Simulation summary

We ran r2SCAN on HSE06 geometries on Na on Mg's site next to interstitial H in MgO (space group Fm-3m) (charge -1, spin 1/2, about C3v symmetry, nucleus: Mg with 6 O at 2.05 to 2.14 Å, 3.45 Å from the atom with the most spin, mean of 6 alike) (remark: this charge is never the stable one) and found that its ²⁵Mg nuclear quadrupole coupling constant is -2.67 MHz and its spin-up minus spin-down electron count in the atom's Voronoi cell is 0.002 electrons.